DFT results

ScInN₂, (112̄0)-oriented film, t ≈ 7 Å, outermost Sc atoms replaced with Y
functional: GGA-PBEsol
ionisation energy: 4.21 eV

Ga4AlPAs4 (space group I-4m2), (100) surface, 6.0 Å film
functional: GGA-PBEsol
ionisation energy: 5.13 eV

Mo3S4Te2, neutral S vacancy (site 3 of 4) in a sheet, 27-atom cell
functional: LDA
remark: doubtful
ionisation energy: 4.57 eV

hafnon (HfSiO₄), (110) facet, d_slab = 9.3 Å
functional: GGA-PBE
ionisation energy: 7.88 eV

monoclinic In₂Ga₂AlAs₅(010) surface (space group Cm, #8), d_slab = 8.2 Å
functional: GGA-PBEsol
ionisation energy: 5.07 eV

orthorhombic Cs₂Te(001) surface (space group Pnma, #62), d_slab = 22.8 Å
functional: GGA-PBEsol
ionisation energy: 3.13 eV
experiment: Cs2Te (Pnma): ionisation energy = 3.5 eV (photoemission threshold, Eg + Ea)

SnCO4 (space group I-4), (100) surface, 7.3 Å film
functional: GGA-PBE
ionisation energy: 7.97 eV

SnSe2, sheet
functional: HSE06@PBE
ionisation energy: 6.41 eV

trigonal CdZn₃O₄(112̄0) surface (space group P3m1, #156), d_slab = 6.6 Å
functional: HSEsol
ionisation energy: 7.09 eV

6H-CdI₂ (space group P3̄m1, #164), freestanding sheet, number of layers: 4
functional: r2SCAN+D3(BJ)
ionisation energy: 6.57 eV

hexagonal ZnLa₂P₂Te(112̄0) surface (space group P6̄m2, #187), d_slab = 6.9 Å
functional: RPBE
ionisation energy: 3.74 eV

rhombohedral NaBiS₂(112̄0) surface (space group R3̄m, #166), d_slab = 8.1 Å
functional: rSCAN
ionisation energy: 5.00 eV